[mBEEF] Ni3Au4 (I4/mmm), spins ferromagnetic: magnetic moment = 0.29 Bohr magnetons per atom
[TASK] C10H15N3O8 (P1), under 4 GPa (remark: doubtful): electron effective mass = 6.46 m0
[r2SCAN+D3(BJ)] vanadium ditelluride (R3m), under 1 GPa: DOS near EF (about ±0.2 eV) = 0.283 states/eV per atom, average vF = 2.027 10⁵ m/s, spin polarization ratio near the Fermi energy = 57.54 %, maximum local spin moment = 1.186 μ_B
[r2SCAN meta-GGA] Pd4Ag2ZnHg (P4/mmm): B0 = 138 GPa
[r2SCAN meta-GGA] CaGe4O9 (C2), -1% biaxial strain in the (010) plane: average volume per atom = 12.0 Å3/atom
[r2SCAN+rVV10] VMo2TaO8 (P3m1): enthalpy of formation = -2.24 eV atom⁻¹
[r2SCAN meta-GGA] potassium hexafluoroantimonate (R-3): B0 = 23 GPa
[HSE12s] MnFe8Co3Pd4 (P4mm) (remark: doubtful: it relaxed to a cell whose proportions differ from the given one's by over 8%): computed band-gap energy = 0.00 eV
[SCAN] rhombohedral AgBiSe2 (R-3m): computed minimum vertical band gap = 0.992 eV
[r2SCAN meta-GGA] K2ZnCoH6 (P-3m1): stiffness matrix element C13 = 1.71 GPa, stiffness matrix element C33 = 177.3 GPa, stiffness matrix element C44 = 10.56 GPa, maximum local spin moment = 0.747 μ_B, Poisson's ratio (Hill) = 0.240, polycrystalline longitudinal sound velocity = 4.563 km/s
[rMS-RPBEl] Ti3Co2Cu (P4/mmm), +1.5% shear, axes [001] and [100]: DOS near EF (about ±0.2 eV) = 1.183 states/eV per atom
[HSE06 hybrid DFT] Si2H7NS (Cc), (001) plane strained biaxially by +1.5%: computed band-gap energy = 4.06 eV
[r2SCAN meta-GGA] Sn4GeSi3 (P3m1), at 1 GPa: dilatation ΔV/V = -1.802 %
[DFT (PBEsol)] Fe3Co3Pt2 (P4mm) (remark: doubtful): MAE (positive for easy axis) = 0.061 meV atom⁻¹, magnetocrystalline anisotropy constant K (K > 0 for an easy axis) = 0.816 MJ/m³
[TPSS] calcium scandate (Fd-3m) (remark: doubtful: it includes the strain energy of another functional's geometry): enthalpy of formation = -3.46 eV atom⁻¹
[r2SCAN meta-GGA] MoRu3Si2 (P4/mmm): enthalpy of formation = -0.47 eV atom⁻¹